Calculated properties

r2SCAN meta-GGA run on low-density non-crystalline InGaZnO₄ (mass density 4.75 g/cm³), O atom (bonded to 1 In, 1 Ga and 1 Zn; 3.92 Å from the defect) (the lower in shift of 2 such) at interstitial H (charge +1; as a hydroxyl; nearest metals Zn at 2.5 Å, Ga at 2.6 Å, Zn at 2.6 Å, In at 2.6 Å and In at 2.8 Å) (remark: not checked against measurements; a learned potential made the glass; without the cell's charged background, about 0.2 eV higher per unit of positive charge; with the core hole its sign may differ) finished: initial-state ΔBE(O 1s) vs. the O mean in the defect-free film = -0.29 eV, change in the atom's initial-state O 1s binding energy on introducing the defect = 0.06 eV